Simulation summary

the gas-phase protolysis Ir(Me-amd)(CO)2 + HI → IrI(CO)2 + HMe-amd, HMe-amd: N,N'-dimethylacetamidine, Me-amd: N,N'-dimethylacetamidinate / collision-limit rate theory on ωB97M-V//ωB97X-D3(BJ) (remark: this method missed its lab check on rates; no saddle was found, and the real rate may be far lower; the pair may be trapped as a complex; a second search found a slower path, over a saddle) / decadic logarithm of an upper limit on the probability that a collision results in reaction at 100 °C in the high-pressure limit: -4.1 / decadic logarithm of an upper limit on the probability that a collision results in reaction at 200 °C in the high-pressure limit: -2.6 / decadic logarithm of an upper limit on the probability that a collision results in reaction at 300 °C in the high-pressure limit: -1.6 / decadic logarithm of an upper limit on the probability that a collision results in reaction at 400 °C in the high-pressure limit: -0.9
Al(C₂H₅)F₂ + Zn(C₂H₅)₂ → Al(C₂H₅)₂F + Zn(C₂H₅)F (gas-phase ligand exchange) / collision-limit rate theory on ωB97M-V//ωB97X-D3(BJ) (remark: not checked against measurements; no saddle was found, and the real rate may be far lower; one step's saddle wasn't found in DFT) / decadic logarithm of an upper limit on the probability that a collision results in reaction at 100 °C in the high-pressure limit: -10.6 / decadic logarithm of an upper limit on the probability that a collision results in reaction at 200 °C in the high-pressure limit: -8.4 / decadic logarithm of an upper limit on the probability that a collision results in reaction at 300 °C in the high-pressure limit: -6.9 / decadic logarithm of an upper limit on the probability that a collision results in reaction at 400 °C in the high-pressure limit: -5.9
HfHCl₃ + AlH₃ → HfH₂Cl₂ + AlH₂Cl (gas-phase ligand exchange) / collision-limit rate theory on ωB97M-V//ωB97X-D3(BJ) (remark: not checked against measurements; no saddle was found, and the real rate may be far lower; the pair may be trapped as a complex) / decadic logarithm of an upper limit on the probability that a collision results in reaction at 100 °C in the high-pressure limit: -5.4 / decadic logarithm of an upper limit on the probability that a collision results in reaction at 200 °C in the high-pressure limit: -4.0 / decadic logarithm of an upper limit on the probability that a collision results in reaction at 300 °C in the high-pressure limit: -3.1 / decadic logarithm of an upper limit on the probability that a collision results in reaction at 400 °C in the high-pressure limit: -2.5